Crystal	Symmetry	Theory	Largest atomic moment [μB]	Magnetisation [T]	Lead of parallel spins over the best other order [meV per magnetic atom]
Al3VO6	P-1	r²SCAN+U	1.48	0.00	-19